| formula | space group | method | remark | highest-frequency Γ mode without LO–TO splitting [cm⁻¹] |
|---|---|---|---|---|
| Pt2MgGa | P4/mmm | HSE06 | without LO-TO splitting | 290 |